amorphous HfO₂ film surface with an areal OH density of 6.7/nm², (cyclopentadienyl)tris(dimethylamido)hafnium adsorbed on a full inhibitor layer of bis(dimethylamino)dimethylsilane (bound by SiMe2(NMe2)2 + H* → SiC4H12N* + C2H7N; 1.7 per nm²), less one molecule per cell,, 1.19 nm² cell / transition-state theory on HSE06-D3(BJ)//r2SCAN+rVV10 (remark: not checked against measurements; one patch of a glass that a learned potential made; with estimated vibrations) / Arrhenius activation energy of molecular desorption (250 °C): 1.58 eV / log10 of the rate constant of molecular desorption in s⁻¹ (150 °C): 0.2 / log10 of the rate constant of molecular desorption in s⁻¹ (250 °C): 3.8 / log10 of the rate constant of molecular desorption in s⁻¹ (350 °C): 6.3
gaseous RhH, name: rhodium monohydride / ωB97X-D3(BJ) / Hirshfeld charge on the Rh atom: 0.14 e / Hirshfeld charge on the H atom: -0.14 e / Hirshfeld spin population on the Rh atom: 1.96 / Hirshfeld spin population on the H atom: 0.04
amorphous SiO2 with 4.1 OH per nm², etch step (*O)3SiF + H2(g) → (*O)2SiHF + *OH (H2 breaking the Si-O back bond), at the Si that starts bonded to F at 1.58, O at 1.60, O at 1.61 and O at 1.63 Å, whose 1.63 Å bond breaks, 1.45 nm² cell / HSE06-D3(BJ)//r2SCAN+rVV10 with a CCSD(T) cluster correction (remark: r2SCAN+rVV10 missed its lab check on barriers; one patch of a glass that a learned potential made; one site of one small amorphous model; the reference surface relaxed to a lower form; the surface is metastable, as it has a lower form) / activation barrier (from the adsorbed state): 2.66 eV / transition-state energy (relative to the separated reactants): 2.58 eV / reverse barrier: 2.42 eV
cyclo[CH(CH₂CH₃)CH₂CH₂CH₂CH₂]_ads → cyclo[C(CH₂CH₃)CH₂CH₂CH₂CH₂]_ads + H_ads at the rhodium (211) surface / RPBE//rev-vdW-DF2 / energy of the transition state relative to the gas-phase reactant: 1.20 eV
amorphous InGaZnO₄ cooled from the melt at 270 K/ps, O atom (bonded to 3 Ga; to 2 Ga without the defect; 3.64 Å from the defect) at interstitial H (charge -1; as a hydroxyl; nearest metals Ga at 2.5 Å, Ga at 2.6 Å, Zn at 2.6 Å, Ga at 2.8 Å and Zn at 2.9 Å) / HSE06 on r2SCAN geometries (remark: such values missed their lab check; a learned potential made the glass; it may ionize in a larger cell; metals trap two of the electrons, and in HSE06 such forms are almost never as stable as charge +1) / quadrupole coupling C_Q of ¹⁷O: 5.39 MHz
amorphous oxide with a metal composition of In:Ga:Zn = 5:1:6, O atom (bonded to 1 In and 2 Zn; 3.95 Å from the defect) at interstitial H (charge +1; as a hydroxyl; nearest metals Zn at 2.6 Å, In at 2.7 Å, In at 2.7 Å, In at 2.9 Å and Zn at 2.9 Å) / LAK on r2SCAN geometries (remark: such values missed their lab check; a learned potential made the glass) / quadrupole coupling C_Q of ¹⁷O: -2.28 MHz
non-crystalline Y₂O₃, reaction Y-O + HF → Y-F + H-O of one molecule with one Y-O bond, at one 2.18 Å bond picked for a low product, with the attacked Y bonded to 6 O, and the leaving O to 3 Y at angles of 98° and 110° to the bond / r2SCAN on r2SCAN+rVV10 geometries (remark: the same calculation in r2SCAN+rVV10 missed its lab check on reaction energies; a learned potential made the glass; other bonds change too; the search is unsure in glasses with a metal; the molecule falls apart with no barrier; the attacked bond doesn't fully break) / reaction energy (from the free gas and the empty glass, negative if favourable): -2.34 eV
uncovered (110) face of tungsten, C atom (in C2H5; bonded to 2 H and C, and to 3 W of the surface) of reacted GaEt3 (split into C4H10Ga (on W) and C2H5 (on W)), coverage 0.88 per nm² / PBEsol ΔSCF on r2SCAN+rVV10 geometries (remark: its lab check passed, but had no case like this; other products may be lower) / core-level C 1s binding energy (from the Fermi level, calibrated to one measured line): 285.11 eV
Ir (space group Fm-3m), Pb on Ir's site / PBEsol + defect scattering theory / residual resistivity in the dilute limit: 4.30 μΩ cm per at.%
Sn interstitial in a-AlN, charge +4, mean over cells' lowest sites / r2SCAN (remark: a learned potential made the glass) / Bader charge of Sn: 2.05 e / net spin moment: 0 μB
isolated Ne⁰–Mn⁰ atom pair, lowest electronic state found, spin-unrestricted / scalar-relativistic LDA (remark: unlike r2SCAN's) / net number of unpaired spins (0.3 Å apart): 1 / net number of unpaired spins (0.45 Å apart): 1
CHCHC(O)CHCHCCH/Mo(110) adsorption system / rev-vdW-DF2 / shortest bond from adsorbate C to surface Mo: 2.15 Å / shortest bond from adsorbate O to surface Mo: 2.09 Å / longest C-C bond length within the adsorbate: 1.49 Å / C-O bond length within the adsorbate: 1.38 Å
MFM capacitor at 0 V (ferroelectric: tetragonal P4mm PbTiO₃ (001), both electrodes: Pt (001)), 17 cation planes thick, ending in PbO, at -1% biaxial strain, fcc Pt strained to fit the film, abrupt single-domain model, planes counted from the interface that the polarization points away from / r2SCAN+rVV10 (remark: not checked against measurements) / mean cation Bader charge in cation plane 1: 1.44 e / mean cation Bader charge in cation plane 2: 2.28 e / mean cation Bader charge in cation plane 3: 1.43 e / mean cation Bader charge in cation plane 4: 2.28 e / mean cation Bader charge in cation plane 5: 1.43 e / mean cation Bader charge in cation plane 6: 2.28 e
bare TiN(100), reaction [C2H5O]* + Ru(EtCp)2 → EtCp* + [C2H5O]Ru(EtCp) (Ru(EtCp)2 = bis(ethylcyclopentadienyl)ruthenium) at a full inhibitor layer of ethanol (bound by EtOH → C2H5O* + ½ H2; 6.7 per nm²), 1.78 nm² cell, gas at 10 Pa / transition-state theory on r2SCAN+rVV10 (remark: not checked against measurements; from a constrained structure, not a true saddle; with estimated vibrations) / log10 of the prefactor of the reaction from the adsorbed state in s⁻¹ (250 °C): 13.1 / log10 of the rate constant of the reaction from the adsorbed state in s⁻¹ (250 °C): -69.0
Ni(CH₂CHCH₂)₂* dissociation into Ni(CH₂CHCH₂)* and CH₂CHCH₂* on Ni(111) / RPBE//rev-vdW-DF2 (remark: close to its periodic image, so may depend on the cell's size; it probably has a faster way to split; DFT didn't follow the whole path) / activation barrier from the adsorbed reactant: 0.33 eV / energy of the transition state relative to the gas-phase reactant: 0.30 eV
amorphous Al₂O₃ film surface with an areal OH density of 7.2/nm², reaction O-H* + MoCp2H2 → O-MoH2(C5H5)* + CpH (MoCp2H2 = bis(cyclopentadienyl)dihydridomolybdenum) at a full inhibitor layer of acetylacetone (enol) (bound by Hacac + OH* → C5H7O2* + H2O; 3.6 per nm²), less one molecule per cell,, 1.11 nm² cell, gas at 10 Pa / transition-state theory on optB88-vdW//r2SCAN+rVV10 (remark: not checked against measurements; an unconfirmed saddle; one patch of a glass that a learned potential made; the slab has a lower form; with estimated vibrations) / Arrhenius activation energy of the reaction from the adsorbed state (250 °C): 2.32 eV / log10 of the rate constant of the reaction from the adsorbed state in s⁻¹ (250 °C): -10.1 / log10 of the reaction probability per collision (250 °C): -20.6
bare Ru(0001), reaction Hacac → acac* + H* (by O-H scission; Hacac = acetylacetone (enol)), 1.01 nm² cell, gas at 10 Pa / transition-state theory on optB88-vdW//r2SCAN+rVV10 (remark: r2SCAN+rVV10 missed its lab check on sticking probabilities; assumes that the H is carried off; with estimated vibrations) / log10 of the net rate per site in s⁻¹, ignoring competing reactions (150 °C): 3.5 / log10 of the net rate per site in s⁻¹, ignoring competing reactions (250 °C): 4.2 / log10 of the net rate per site in s⁻¹, ignoring competing reactions (350 °C): 3.4 / log10 of the net rate per site in s⁻¹, ignoring competing reactions (450 °C): 2.6
amorphous In-Zn oxide (In:Zn = 1:2), O atom (bonded to 3 In; to 3 In and 1 Zn without the defect; 3.13 Å from the defect) at interstitial H (charge +1; as a hydroxyl; nearest metals Zn at 2.4 Å, Zn at 2.6 Å, Zn at 2.6 Å, In at 2.7 Å and Zn at 2.8 Å) / HSE06 on r2SCAN geometries (remark: such values missed their lab check; a learned potential made the glass) / quadrupole coupling C_Q of ¹⁷O: 3.94 MHz
additional Cu atom in BPSG containing three B and two P atoms for every 14 Si atoms, charge -1, mean over cells' lowest sites / r2SCAN (remark: the glass is a bond-switching model) / Bader charge of Cu: 0.68 e / net spin moment: 0 μB
normal Hf-O bond near the interface of a-HfO₂ on a-SiO₂, 2.1 Å into the amorphous HfO2 from interface 1, total charge 0, reaction: Hf-O + H2 → Hf-H + H-O / r2SCAN (remark: one path at one site in one model; not checked against measurements) / energy of the initial state relative to the neutral site alone and H2 in the gas: 0.32 eV / energy of the transition state relative to the neutral site alone and H2 in the gas: 2.25 eV / energy of the final state relative to the neutral site alone and H2 in the gas: 1.97 eV
gaseous CH3CC / ωB97M-V//ωB97X-D3(BJ) (remark: not checked against measurements) / adiabatic ionization energy (the cation is rearranged): 8.31 eV
Ni2GeP (space group Pbcm), r2SCAN structure, axes c < b < a / r2SCAN / mean Fermi velocity: 6.26 ×10⁵ m/s
hydroxylated m-ZrO₂(-111) at a bridging OH coverage of 4.5 nm⁻², C atom (in C9H17N2Zr; bonded to 3 H and N; one of 4 alike) of the adsorbed product of the step O-H* + ZrCp(NMe2)3 → O-Zr(C5H5)(NMe2)2* + HNMe2, coverage 0.75 per nm² / r2SCAN+rVV10 (remark: the product may have lower forms) / shortest bond length C-H: 1.09 Å / longest bond length C-H: 1.10 Å / bond length C-N: 1.46 Å / height above the adsorbate-free surface's top heavy atom: 1.6 Å
hydrogenated amorphous silicon carbide (a-SiC:H, 42 at.% H, Si₄₀C₄₄H₆₀ cell), reaction Si-CH3 + H2O → Si-OH + CH4 of one molecule with one Si-CH3 bond, at one 1.85 Å bond picked for a low transition state, with the attacked Si bonded to 4 C, and the leaving C to 3 H and 1 Si at angles of 105°, 111° and 116° to the bond / PBE0-D3(BJ) on r2SCAN+rVV10 geometries (remark: not checked against measurements; the glass is a bond-switching model) / energy of the molecule beside the bond before it reacts (relative to the free gas and the empty glass): -0.45 eV
gas-phase DEA pathway of Se(SiH₃)₂ with Se(SiH₃)⁻ as the ionic fragment and SiH₃ as the neutral fragment / CCSD(T)//ωB97X-D3(BJ) (remark: not checked against measurements) / thermochemical threshold energy at 0 K: 0.58 eV
clean (111) facet of Cu, reaction [C6H5S]* + Ru(EtCp)2 → EtCp* + [C6H5S]Ru(EtCp) (Ru(EtCp)2 = bis(ethylcyclopentadienyl)ruthenium) at a full inhibitor layer of benzenethiol (bound by PhSH → C6H5S* + ½ H2; 5.4 per nm²), less one molecule per cell,, 1.48 nm² cell, gas at 10 Pa / transition-state theory on rev-vdW-DF2//r2SCAN+rVV10 (remark: not checked against measurements; a higher saddle may lie on the way; an inhibitor lifts off the surface, over an unknown barrier; from a constrained structure, not a true saddle; the separated products may be too high; with estimated vibrations) / log10 of the net rate per site in s⁻¹, ignoring competing reactions (150 °C): -33.8 / log10 of the net rate per site in s⁻¹, ignoring competing reactions (250 °C): -27.5 / log10 of the net rate per site in s⁻¹, ignoring competing reactions (350 °C): -23.1
anatase TiO2 with 4 Al for Ti and 4 Sb for Ti in 8 formula units, lowest arrangement found, stress-free, space group P2/c, the ideal anatase cell's axes a ≤ b, single domain at 0 K and fixed strain / LDA (remark: the same calculation in r2SCAN+rVV10 missed its lab check) / permittivity between fields of ±1 MV/cm (along b): 9.22 / polarization induced by 1 MV/cm (along b): 0.73 μC/cm² / energy density stored at 1 MV/cm (along b): 0.36 J/cm³
gaseous WCl5(OiPr), name: pentachloro(isopropoxo)tungsten / binary-encounter-Bethe (BEB) theory on Hartree-Fock orbitals with an ωB97M-V threshold (remark: not checked against measurements; Hartree-Fock's electronic state may differ from DFT's) / electron-impact ionization rate coefficient (Maxwellian electrons, kT = 2 eV): 4.3e-16 m³/s / electron-impact ionization rate coefficient (Maxwellian electrons, kT = 3 eV): 4.2e-15 m³/s / electron-impact ionization rate coefficient (Maxwellian electrons, kT = 5 eV): 3.2e-14 m³/s / electron-impact ionization rate coefficient (Maxwellian electrons, kT = 10 eV): 1.8e-13 m³/s
interstitial C at the Σ7 (321)[-111] symmetric tilt grain boundary in CsCl-type NiAl, most stable site, one solute atom per 0.92 nm² / r2SCAN / shortest C-Ni distance from the solute: 1.96 Å / shortest C-Al distance from the solute: 2.14 Å / Bader charge of the C solute: -2.14 e / Voronoi volume of the C solute: 8.6 Å³
native oxide of Co metal (wurtzite CoO(0001) model, 5.7 bridging OH groups per nm²), reaction [C2H3O2]* + Ru(tmm)(CO)3 → [C2H3O2]Ru(tmm)(CO)2* + CO (Ru(tmm)(CO)3 = tricarbonyl(trimethylenemethane)ruthenium) at a full inhibitor layer of acetic acid (bound by AcOH + OH* → C2H3O2* + H2O; 5.7 per nm²), less one molecule per cell,, 1.40 nm² cell / r2SCAN+rVV10 (remark: an unconfirmed saddle) / Bader charge of the reacting O atom at the transition state: -1.23 e / Bader charge of the reacting Ru atom at the transition state: 0.90 e / Bader charge of the reacting C atom at the transition state: 1.16 e
process PH(CF₃)(g) + e⁻ → P(CF₃)(g) + H⁺(g) + 2e⁻ / ωB97M-V//ωB97X-D3(BJ) (remark: not checked against measurements) / thermochemical threshold energy at 0 K: 16.77 eV
β-Si₃N₄(0001) bearing 6.0 NH₂ groups and 6.0 NH groups per nm², reaction N-H* + Si2Cl6 → N-SiCl3* + SiHCl3 (first ligand exchange; SiCl3 = trichlorosilyl), 1.50 nm² cell / rev-vdW-DF2//r2SCAN+rVV10 (remark: not checked against measurements) / reaction energy (from the separated reactants to the separated products): -1.08 eV / reaction energy (from the separated reactants to the adsorbed products, before desorption): -1.49 eV / desorption energy of the gaseous product: 0.40 eV